Calculated properties

Compound & Space group & System & Theory & Remark & Result \\
\hline
bixbyite indium oxide & - & Ni dopant on an In site, charge -1, spin 1, on the In site with 6 O at a mean 2.18 Å, about S6 symmetry, nucleus: Ni with 6 O at 2.15 Å, part of the defect and with the most spin & DD-PBE0 on HSE06 geometries & transition-metal guests' couplings missed their lab check; much of the isotropic part may be the PAW potential's error; the orbital term is left out, and may be large & A_iso(⁶¹Ni) 73.3 MHz \\
hexagonal wurtzite ZnO & - & fully relaxed cell & hybrid DFT (HSE06) & the same calculation in r2SCAN+rVV10 missed its lab check & ε_∞,⊥ 3.72; out-of-plane optical dielectric constant (parallel to c) 3.78 \\
the aqueous cleavage of the Ge-Si bond of GeH-Si at a corner of a ten-atom cage cut from silicon and capped with H, as on a (111) face, with Si elsewhere (a cluster model of SiGe) by water & - & 3 further explicit waters, in pure water, direct path with no adduct & r2SCAN-D4/SMD//B3LYP-D4 & this method missed its lab check; ωB97M-V's barriers for Ge and SiGe are far above those from measured etch rates & Gibbs free energy of activation ΔG‡ at 25 °C for the greatest climb from the reactants or any previously reached minimum 190.5 kJ/mol; per-bond log10 TST rate (rate in s⁻¹) in water alone at T = 25 °C -20.6 \\
Ru(EtCp)2 adsorbed on bare RuAl(110) & - & coverage 1.00 per nm², intact & vdW-DF2 & the same calculation in r2SCAN+rVV10 missed its lab check; partly dissociated, with a bond stretched by over 18%; at best metastable, as a reacted form is lower in r2SCAN+rVV10 & electronic adsorption energy ΔE_ads, exothermic negative -0.15 eV \\
AlMe3 adsorbed on bare monoclinic WO3(001) & - & coverage 0.92 per nm², reacted: split into AlC2H6 (on O) and CH3 (on O), 1 Al-C bond opened & rev-vdW-DF2//r2SCAN+rVV10 & not checked against measurements; electrons probably enter the slab's conduction band, so it's sensitive to the cell and method; counts from the monomer, though the vapour can be largely dimers; other products may be lower & ΔE_ads, reactive, from the gas phase (exothermic < 0) -2.44 eV \\
indium arsenide (InAs) & F-43m, no. 216 & (110) APB, after in-plane translation away from the ideal configuration, under 2% in-plane biaxial compression & DFT (r2SCAN) & - & expansion normal to the fault plane 0.041 Å \\
calcium monosilicide (CaSi) & Cmcm, no. 63 & N interstitial defect & LAK + defect scattering theory & not checked against measurements & isotropic average of the dilute-limit defect resistivity per at.% 47.6 μΩ cm per at.% \\
TiP-type hafnium phosphide & - & relaxed using the r2SCAN functional & PBEsol + Boltzmann transport with a constant relaxation time & the same calculation in r2SCAN missed its lab check on Hall coefficients for a constant mean free path & ordinary low-field Hall coefficient R_H for B ∥ a at 295 K (negative for electrons) -19.2 ×10⁻¹⁰ m³/C; initial slope dρ_H/dB of the ordinary Hall resistivity at 295 K for B ∥ c (negative if electron-like) -8.48 ×10⁻¹⁰ m³/C; directionally averaged low-field Hall coefficient R_0 at T = 295 K -15.6 ×10⁻¹⁰ m³/C \\